compound & symmetry & case & theory & remark & result \\
\hline
Ga$_3$In$_2$P$_3$Se$_3$ & Pmm2, No. 25 & - & DFT-HSE06 & - & calculated direct gap E$_g$,dir 1.319 eV; hole conductivity effective mass (directional harmonic mean) 0.556 m0 \\
Be2TeO & Cmmm & - & DFT (LDA) & - & absorption edge at α = 10 μm⁻¹ 3.239 eV; reflectance R at λ = 589 nm 21.98 %; RI at 589 nm 2.764; extinction coefficient k at 589 nm 0.049; RI at 193 nm 2.335; extinction coefficient k at 193 nm 1.984 \\
ordered MgSn$_{0.5}$Si$_{0.5}$As$_2$ & I$\bar{4}$, No. 82 & - & DFT-HSE06 & - & calculated direct gap E$_g$,dir 1.866 eV; hole conductivity effective mass (directional harmonic mean) 0.294 m0 \\
Ba$_4$Ge$_3$O$_{10}$ & I4/mmm, No. 139 & uniaxial [110] strain of +1.5% & DFT-HSE06 & - & calculated band-gap energy 2.01 eV \\
CuAl$_3$Co$_6$W$_2$ & I4mm, No. 107 & - & HSE12s & - & electronic density of states near the Fermi level (within about 0.4 eV) 0.347 states/eV per atom \\
Ge$_2$Sb$_2$S$_2$Te$_3$ & R3m, No. 160 & - & rVV10 & - & bulk modulus B$_0$ 34 GPa \\
Sr2NiAgSi6 & Amm2 & - & DFT-r2SCAN & - & electronic density of states near the Fermi level (within about 0.4 eV) 0.298 states/eV per atom; max. Γ phonon freq. (computed cell) 373.3 cm⁻¹; energy relative to the composition-weighted average of SrAgSi$_3$ and SrNiSi$_3$ in their I4mm forms -12.03 meV per atom \\
PtLa$_2$CaO & P4/mmm, No. 123 & - & r²SCAN+rVV10 & - & formation energy from the elements -1.60 eV atom⁻¹ \\
ordered Ti$_5$Al$_{0.5}$Ga$_{0.5}$ & C2/m, No. 12 & - & WC & - & electronic density of states near the Fermi level (within about 0.4 eV) 1.308 states/eV per atom \\
CuMgBa & P$\bar{6}$m2, No. 187 & - & DFT-r2SCAN & - & formation energy from the elements 0.07 eV atom⁻¹ \\
ordered Cs$_{0.2}$K$_{0.8}$Cl$_{0.2}$I$_{0.8}$ & Immm, No. 71 & - & MACE-MPA-0 (machine-learned potential) & - & formation energy from the elements -1.70 eV atom⁻¹ \\
Rb2CsIrO6 & Fm-3m & - & SevenNet-0 (machine-learned potential) & - & minimum optical phonon frequency ω$_{min}$ at the Γ point (imaginary modes negative) -86.33 cm⁻¹ \\
Co7Al & Fm-3m & +1.5% uniaxial strain along [001], other dimensions held & DFT-PBEsol & - & minimum optical phonon frequency ω$_{min}$ at the Γ point (imaginary modes negative) 90.92 cm⁻¹ \\
GaCu$_7$ & Fm$\bar{3}$m, No. 225 & - & DFT-PBEsol & without LO-TO splitting & maximum zone-center phonon frequency (no LO-TO splitting) 255 cm⁻¹ \\
LaPdZnGe2 & I-4m2 & - & PET-MAD-S 1.6 (machine-learned potential) & - & bulk modulus B$_0$ 86 GPa \\
ordered PbS$_{0.75}$Se$_{0.25}$ & P4/mmm, No. 123 & same cell size and shape as Ca$_4$S$_3$Se & r²SCAN0 & - & calculated direct gap E$_g$,dir 0.886 eV \\
K2PbSe2 & P-3m1 & - & TASK & - & CBM effective mass 0.50 m0 \\
PdTa & P4/nmm, No. 129 & uniaxial [100] strain of +0.8% & SCAN & - & mean atomic volume 16.1 Å^3/atom \\
AgCuBr$_2$Cl$_2$ & C2, No. 5 & - & HSE06+D3(BJ) & not the ground state; doubtful: the cell isn't fully relaxed & net magnetization 0.23 μB per atom \\
VSeBr & P2$_1$/m, No. 11 & - & HSE06+D3(BJ) & - & calculated band-gap energy 1.10 eV \\
Na$_3$Fr$_2$ICl$_4$ & Cm, No. 8 & - & DFT-r2SCAN & doubtful & hole conductivity effective mass (directional harmonic mean) 1.731 m0 \\
SrZn2Ga3 & P6/mmm & - & r²SCAN+rVV10 & doubtful: it includes the strain energy of another functional's geometry & formation energy from the elements -0.28 eV atom⁻¹ \\
CuAg$_4$ & I4/mmm, No. 139 & - & BEEF-vdW & - & electronic density of states near the Fermi level (within about 0.2 eV) 0.289 states/eV per atom \\
GeTe$_2$ & I4/mcm, No. 140 & - & DFT-PBEsol & doubtful & electronic density of states near the Fermi level (within about 0.4 eV) 0.331 states/eV per atom \\